{"compound": "AuLi2", "space_group": "Immm", "method": "PET-OMat-S (machine-learned potential)", "V/N [Å³ per atom]": 15}
{"compound": "orthorhombic strontium molybdate(IV)", "system": "-0.75% uniaxial strain along [001]", "method": "HSE", "remark": "doubtful", "DOS within ~0.2 eV of EF [states/eV per atom]": 0.341}
{"compound": "Ag3In5", "space_group": "Cm", "method": "PET-MAD-S 1.6 (machine-learned potential)", "formation energy from the elements [eV per atom]": 0.0}
{"compound": "carbon dioxide", "space_group": "No. 136", "system": "at 8 GPa", "method": "PBEsol+D3(BJ)", "median optical excitation energy [eV]": 9.422}
{"compound": "CdLiRb₂F₆", "space_group": "No. 225", "system": "+1% biaxial strain in the (001) plane", "method": "PET-MAD-S 1.6 (machine-learned potential)", "energy difference ΔE with respect to the unstrained lattice [meV per atom]": 0.488, "half-trace of the in-plane stress tensor (compression negative) [GPa]": 0.529}
{"compound": "NbTa₂S₆", "space_group": "No. 162", "system": "on the lattice of Ta2CrS6", "method": "rev-vdW-DF2", "DOS within ~0.2 eV of EF [states/eV per atom]": 0.513}
{"compound": "ordered Cd₀.₈Zn₀.₂S", "space_group": "No. 160", "method": "PET-MAD-S 1.6 (machine-learned potential)", "wavenumber of the lowest-lying optical phonon at the Brillouin zone centre (negative if imaginary) [cm^-1]": 28.04}
{"compound": "ZnPb₅Se₆", "space_group": "No. 12", "system": "+3% uniaxial strain along [001]", "method": "HSE", "calculated energy gap [eV]": 1.0}